First-principles data

beta-trisilicon tetranitride, pair made of a Hf-for-Si substitution and a Hf-for-Si substitution, most favourable atomic arrangement for each defect charge; r2SCAN meta-GGA (remark: not checked against measurements); E(−/2−) - E_VBM: 4.23 eV; pressure coefficient of ε(-1/-2) − EV: -6 meV/GPa; pressure coefficient of EC − ε(-1/-2): 20 meV/GPa
zinc monoxide, As-for-O substitution, spin state with total moment 2 μB for defect charge +1 and 1 μB for defect charge 0; HISS (remark: this method missed its lab check); E(+/0) - E_VBM: 1.82 eV; E_CBM - E(+/0): 1.64 eV
orthorhombic tritantalum pentanitride, Ir-for-Ta substitution, 8f site, 6-fold N coordination, ⟨d⟩ = 2.09 Å; G0W0@r2SCAN + r2SCAN relaxation energies (remark: spin-orbit coupling matters here, and is left out; less sure for a partly filled d or f shell; not converged with the cell's size; not checked against measurements); E(3+/+) - E_VBM: 0.66 eV; E(−/2−) - E_VBM: 1.42 eV
ordered Hf0.5Zr0.5O2 (space group P-1), F at an interstitial site, alloy with ordered site occupancies; r2SCAN with HSE06 band edges (remark: a lower state may be missing; a charge may not be stable; the host's gap may be too narrow; the carriers probably lie mostly on the host's atoms; the guest may have taken a host atom's site); E(3+/2+) - E_VBM: 0.51 eV; E_CBM - E(3+/2+): 4.87 eV; E(2+/+) - E_VBM: 0.73 eV; E_CBM - E(2+/+): 4.65 eV
an adatom of Ti on free-standing monolayer WSe2 (2H) under 4% biaxial tension; r2SCAN+rVV10 (remark: a shallow level, mostly set by the cell's size; depends on the cell's size; the same atoms are lower as another defect; such values missed their lab check); E(+/0) - E_VBM: 0.73 eV; E_CBM - E(+/0): 0.39 eV; ε(+1/0) − E_vac: -4.68 eV
HfO2 (space group Pca21), In on Hf's site, net spin 1 μB at charge -2 and 0 μB at charge -3; HSE06 hybrid DFT (remark: one charge is never the lowest (negative U); the same atoms are lower as another defect); E(2−/3−) - E_VBM: 5.27 eV; E_CBM - E(2−/3−): 0.82 eV
ordered Ga0.75Al0.25P (space group P-43m), Ba-for-Al substitution, alloy with ordered site occupancies; DD-RSH-CAM (remark: this method missed its lab check); E(+/0) - E_VBM: 0.47 eV; E_CBM - E(+/0): 1.90 eV; E(0/−) - E_VBM: 0.98 eV; E_CBM - E(0/−): 1.39 eV
inverse spinel dizinc stannate (space group P4122), Pd-for-Zn substitution, lattice site of multiplicity 4 and Wyckoff letter a, bonded to 6 O, bond lengths averaging 2.13 Å; DD-RSH-CAM (remark: less sure for a partly filled d or f shell; the host's gap may be too wide); E(2+/+) - E_VBM: 2.43 eV; E_CBM - E(2+/+): 2.35 eV; E(+/0) - E_VBM: 3.55 eV; E_CBM - E(+/0): 1.23 eV
wurtzite AlN (space group P63mc), As on Al's site, net spin 0 μB at charge 0 and 1 μB at charge -1; DD-r2SCAN (remark: one charge is never the lowest (negative U)); E(0/−) - E_VBM: 5.12 eV; E_CBM - E(0/−): 1.53 eV
amorphous AlN with one added Sr atom, average of the lowest-energy sites of the cells; DD-PBE0 on r2SCAN geometries (remark: not checked against measurements; a learned potential made the glass; a charge between them is left out, as it didn't stay on the guest); E(2+/0) - E_VBM: 2.73 eV
quartz (silicon(IV) oxide) (space group P3221), pair made of a C-for-O substitution and a Mg-for-Si substitution, most favourable atomic arrangement for each defect charge; DD-r2SCAN (remark: depends on the cell's size; the spin is unsure; not checked against measurements); E(+/0) - E_VBM: 5.97 eV; pressure coefficient of ε(+1/0) − EV: 173 meV/GPa; pressure coefficient of EC − ε(+1/0): -44 meV/GPa
B-diniobium pentoxide, Co at an interstitial site; r2SCAN with HSE06 band edges (remark: a lower state may be missing; less sure for a partly filled d or f shell; an unsure finite-size correction; the carriers may be the host's own; a charge may not be stable; the host's gap is unsure); E(7+/5+) - E_VBM: 0.36 eV; E_CBM - E(7+/5+): 3.70 eV
ordered In0.5Al0.5P (space group P-4m2), Cr at an interstitial site; HSE06 hybrid DFT (remark: a lower state may be missing; a less sure level; may be too deep; less sure for a partly filled d or f shell; this method missed its lab check); E(+/0) - E_VBM: 2.24 eV; E_CBM - E(+/0): 0.03 eV
stibnite (diantimony trisulfide), F at an interstitial site; HSE06 hybrid DFT (remark: a lower state may be missing; this method missed its lab check); E(+/−) - E_VBM: 0.66 eV; E_CBM - E(+/−): 1.17 eV
zinc-blende aluminum monophosphide (space group F-43m), Cd-for-Al substitution; HSE06 hybrid DFT (remark: may be too deep; a less sure level; not checked against measurements); E(0/−) - E_VBM: 0.58 eV; E_CBM - E(0/−): 1.70 eV
MgAl2O4 spinel (space group Fd-3m), interstitial Ta; DD-RSH-CAM (remark: a lower state may be missing; spin-orbit coupling matters here, and is left out; less sure for a partly filled d or f shell; an unsure finite-size correction; the host's gap may be too wide; this method missed its lab check); E(5+/4+) - E_VBM: 3.87 eV; E_CBM - E(5+/4+): 5.37 eV